Simulation summary

According to PBEsol on HSE06 geometries, a complex of a missing hafnium atom and antisite silicon on the hafnium sublattice in tetragonal HfSiO4 (I4_1/amd) (charge 0, spin 1, about C1 symmetry, nucleus: O with 1 Si at 1.70 Å and 1 Hf at 2.38 Å, 3.08 Å from the atom with the most spin) has an isotropic ¹⁷O HFCC of -9.67 MHz, an anisotropic part b of the ¹⁷O hyperfine interaction (A∥ = a_iso + 2b) of -44.5 MHz, a ¹⁷O quadrupole coupling constant of -9.11 MHz and a site spin magnetisation (Voronoi-cell integration) of 0.628 electrons.
According to DD-PBE0 on HSE06 geometries, Zr on Si's site next to interstitial Na in α-quartz SiO2 (P3221) (charge 0, spin 1/2, about C1 symmetry, nucleus: O with 1 Si at 1.58 Å and 1 Zr at 1.98 Å, 1.98 Å from the atom with the most spin) (remark: this charge is never the stable one) has an isotropic ¹⁷O HFCC of 4.28 MHz, an anisotropic part b of the ¹⁷O hyperfine interaction (A∥ = a_iso + 2b) of -2.86 MHz, a ¹⁷O quadrupole coupling constant of -2.77 MHz and a site spin magnetisation (Voronoi-cell integration) of 0.036 electrons.
At the HSE06 level, a complex of a missing magnesium atom and a gallium-for-magnesium substitution in MgO (charge 0, spin 1/2, about Cs symmetry, nucleus: O with 5 Mg at 2.00 to 2.06 Å, 3.05 Å from the atom with the most spin, mean of 2 alike) (remark: HSE06, which gave the structure, may spread the hole too far) shows an isotropic ¹⁷O HFCC of -3.54 MHz, an anisotropic part b of the ¹⁷O hyperfine interaction (A∥ = a_iso + 2b) of -5.61 MHz, a ¹⁷O quadrupole coupling constant of 1.13 MHz, a quadrupole asymmetry parameter of 0.41, a site spin magnetisation (Voronoi-cell integration) of 0.032 electrons and a net s-electron spin within the atom's projector augmented-wave sphere of 0.001 electrons.
According to DD-PBE0 on HSE06 geometries, a complex of a native oxygen interstitial and a gallium-for-aluminum substitution in α-Al2O3 (R-3c) (charge -1, spin 1/2, about C1 symmetry, nucleus: O with 3 Al at 1.81 to 1.96 Å and 1 Ga at 1.91 Å, 3.86 Å from the atom with the most spin) (remark: this charge is never the stable one) has an isotropic ¹⁷O HFCC of -28.0 MHz, an anisotropic part b of the ¹⁷O hyperfine interaction (A∥ = a_iso + 2b) of -7.63 MHz, a ¹⁷O quadrupole coupling constant of -2.55 MHz and a site spin magnetisation (Voronoi-cell integration) of 0.041 electrons.
At the HSE06 level, a cobalt-for-titanium substitution in anatase TiO2 (I4_1/amd) (charge +2, spin 3/2, about C1 symmetry, nucleus: O with 3 Ti at 1.91 to 2.00 Å, 4.19 Å from the atom with the most spin) (remark: a lower, rearranged state exists) shows an isotropic ¹⁷O HFCC of -2.15 MHz, an anisotropic part b of the ¹⁷O hyperfine interaction (A∥ = a_iso + 2b) of -1.74 MHz, a ¹⁷O quadrupole coupling constant of -1.18 MHz, a quadrupole asymmetry parameter of 0.78, a site spin magnetisation (Voronoi-cell integration) of 0.028 electrons and a net s-electron spin within the atom's projector augmented-wave sphere of 0.001 electrons.
At the HSE06 level, Li on Ga's site next to N on O's site in β-Ga2O3 (C2/m) (charge 0, spin 1/2, on the O site with 3 Ga at a mean 1.91 Å and the Ga site with 6 O at a mean 2.00 Å, about C1 symmetry, nucleus: O with 3 Ga at 1.83 to 1.99 Å, 2.63 Å from the atom with the most spin) shows an isotropic ¹⁷O HFCC of -7.04 MHz, an anisotropic part b of the ¹⁷O hyperfine interaction (A∥ = a_iso + 2b) of -3.94 MHz, a ¹⁷O quadrupole coupling constant of 5.11 MHz, a quadrupole asymmetry parameter of 0.66, a site spin magnetisation (Voronoi-cell integration) of 0.021 electrons and a net s-electron spin within the atom's projector augmented-wave sphere of 0.001 electrons.
At the PBEsol on HSE06 geometries level, a complex of a strontium-for-hafnium substitution and a sulfur-for-oxygen substitution in monoclinic HfO2 (charge -1, spin 1/2, on the O site with 3 Hf at a mean 2.08 Å, about C1 symmetry, nucleus: O with 3 Hf at 2.07 to 2.20 Å and 1 Sr at 2.42 Å, 3.02 Å from the atom with the most spin) (remark: this charge is never the stable one) shows an isotropic ¹⁷O HFCC of -7.15 MHz, an anisotropic part b of the ¹⁷O hyperfine interaction (A∥ = a_iso + 2b) of -4.63 MHz, a ¹⁷O quadrupole coupling constant of 0.87 MHz and a site spin magnetisation (Voronoi-cell integration) of 0.033 electrons.
According to DD-PBE0 on HSE06 geometries, a complex of a tantalum-for-zirconium substitution and a silicon-for-zirconium substitution in monoclinic ZrO2 (P2_1/c) (charge 0, spin 1/2, about C1 symmetry, nucleus: O with 3 Zr at 2.07 to 2.17 Å, 2.8 Å from the atom with the most spin) (remark: this charge is never the stable one) has an isotropic ¹⁷O HFCC of -26.8 MHz, an anisotropic part b of the ¹⁷O hyperfine interaction (A∥ = a_iso + 2b) of -2.69 MHz, a ¹⁷O quadrupole coupling constant of -0.88 MHz and a site spin magnetisation (Voronoi-cell integration) of 0.034 electrons.
According to HSE06, Ti on Hf's site next to interstitial H in HfZrO4 (Pc) (polar orthorhombic phase, Hf and Zr in alternate (001) planes, charge -3, spin 1, about C1 symmetry, nucleus: O with 1 Hf at 2.00 Å, 1 Zr at 2.08 Å and 1 Ti at 2.22 Å, 2.22 Å from the atom with the most spin) has an isotropic ¹⁷O HFCC of 1.51 MHz, an anisotropic part b of the ¹⁷O hyperfine interaction (A∥ = a_iso + 2b) of -0.65 MHz, a ¹⁷O quadrupole coupling constant of 1.21 MHz, a quadrupole asymmetry parameter of 0.67, a site spin magnetisation (Voronoi-cell integration) of 0.034 electrons and a p contribution to the site's PAW-sphere spin magnetisation of 0.001 electrons.
According to PBEsol on HSE06 geometries, a complex of a fluorine-for-oxygen substitution and a fluorine-for-oxygen substitution in quartz-type GeO2 (charge +1, spin 1/2, about C1 symmetry, nucleus: O with 2 Ge at 1.75 Å, 1.75 Å from the atom with the most spin) (remark: this charge is never the stable one) has an isotropic ¹⁷O HFCC of -73.4 MHz, an anisotropic part b of the ¹⁷O hyperfine interaction (A∥ = a_iso + 2b) of -13.3 MHz, a ¹⁷O quadrupole coupling constant of -7.17 MHz and a site spin magnetisation (Voronoi-cell integration) of 0.084 electrons.
At the r2SCAN on HSE06 geometries level, Ag on Zn's site next to N on O's site in wurtzite ZnO (P63mc) (charge -1, spin 1/2, about C3v symmetry, nucleus: O with 4 Zn at 1.95 to 2.02 Å, 3.08 Å from the atom with the most spin, mean of 3 alike) (remark: in a test radical the isotropic part was over 25% off the all-electron value) shows an isotropic ¹⁷O HFCC of -11.5 MHz and an anisotropic part b of the ¹⁷O hyperfine interaction (A∥ = a_iso + 2b) of -3.35 MHz.
At the PBEsol on HSE06 geometries level, Os on Ti's site in tetragonal SrTiO3 (I4/mcm) (charge +2, spin 1, about C1 symmetry, nucleus: O with 1 Os at 1.96 Å, 1 Ti at 1.98 Å and 2 Sr at 2.74 to 2.75 Å, 1.96 Å from the atom with the most spin) (remark: some of the distortion may be the host's own) shows an isotropic ¹⁷O HFCC of 0.42 MHz, an anisotropic part b of the ¹⁷O hyperfine interaction (A∥ = a_iso + 2b) of 3.81 MHz, a ¹⁷O quadrupole coupling constant of -3.68 MHz and a site spin magnetisation (Voronoi-cell integration) of 0.112 electrons.
According to r2SCAN on HSE06 geometries, a complex of a native oxygen interstitial and a titanium-for-indium substitution in bixbyite In2O3 (Ia-3) (charge +2, spin 1/2, on the In site with 6 O at a mean 2.19 Å, about C1 symmetry, nucleus: O with 1 O at 1.31 Å, 1 Ti at 2.13 Å and 1 In at 2.27 Å, part of the defect and with the most spin) (remark: in a test radical the isotropic part was over 25% off the all-electron value) has an isotropic ¹⁷O HFCC of -66.8 MHz and an anisotropic part b of the ¹⁷O hyperfine interaction (A∥ = a_iso + 2b) of -87.7 MHz.